First-principles data

compound; space group; method; result
C₂₂H₂₆Br₂N₂O₂; P-1, No. 2; r2SCAN+rVV10; "nitrogen 2p occupation number per atom 3.4; VBM-referenced center of mass of the occupied N 2p partial DOS -3.74 eV; bromine 4p occupation number per atom 5.0; VBM-referenced center of mass of the occupied Br 4p partial DOS -2.64 eV"
Cu₂InCl₆; C2/c, No. 15; r2SCAN+U+rVV10; "copper 3d occupation number per atom 9.6; occupied Cu 3d band centre relative to EF -2.74 eV; indium 5s occupation number per atom 0.8; occupied In 5s band centre relative to EF -7.32 eV; indium 5p occupation number per atom 1.4; chlorine 3p occupation number per atom 5.5"